Simulation summary

Formula & Space group & Case & Functional & Distance from the V atom to its nearest neighbour, Se (charge +1) [Å] & Displacement of the V atom from the lattice site (charge +1) [Å] & Distance from the V atom to its nearest neighbour, Se (charge 0) [Å] & Displacement of the V atom from the lattice site (charge 0) [Å] \\
\hline
tetragonal MgZnSe2 & P-4m2 & vanadium incorporated on the Zn sublattice, ordered alloy & HSE & 2.43 & 0.00 & 2.54 & 0.14 \\